HSE06 predicts that AlBe2NaO4 [R-3m, #166] has a calculated Eg^dir of 7.52 eV.
BEEF-vdW gives interstitial B in Pt5Cd3 [P4/mmm] a B binding energy (one added atom) of 1.67 eV, a relaxation volume of one B interstitial of 8.7 Å^3 and a total magnetic moment of the cell with one extra B atom relative to the pristine cell of 0.00 μ_B.
r2SCAN predicts that Ni6ZnGa5 [P-3m1] has a magnetic moment of 0.00 μB per atom.
r²SCANh gives Li3AsSe4 [I-42m, #121] an E_f of -0.86 eV/atom.
r2SCAN predicts that a neutral N vacancy in HfZr4N4 [I4/m] (N-rich) has a defect formation enthalpy ΔHf of 3.83 eV.
HSEsol predicts that CaCdInOHS3 [R-3m, #166] has an E_f of -1.27 eV/atom.
rev-vdW-DF2 gives Sn2IrNa [Cmcm, #63] an E_f of -0.25 eV/atom.
r²SCAN+rVV10 predicts that Al2GaZn4Li3Si10S10 [C2/m, #12] has a cell volume per atom of 19.8 Å³ per atom.
HSE06 predicts that strontium uranate [Cmmm, #65] has a calculated Eg^dir of 3.92 eV.
HSE06 predicts that TlCl3 [R-3c] has a calculated VBM–CBM gap of 1.98 eV.
r2SCAN gives the (11-1) surface of Sr5Si2N6 [C2/m] an IP of 1.88 eV.
a search for other structures (r²SCAN, from learned potentials' guesses) gives Re2B3 [P63/mmc, #194] a ΔE from this crystal to the lowest-energy alternative found by structure search of 43 meV per atom.
r²SCAN+rVV10 predicts that Bi2SiS4 [Ccce, #68] has a bulk modulus of 43 GPa.
r2SCAN gives Ir8ZnBa7F48 [P1, #1] a calculated VBM–CBM gap of 0.36 eV.
r²SCAN+rVV10 gives Nb3CuF18 [R-3, #148] a bulk modulus of 23 GPa.
r²SCAN+rVV10 predicts that ThAc2 [I4/mmm, #139] has a magnetic moment of 0.00 μB per atom.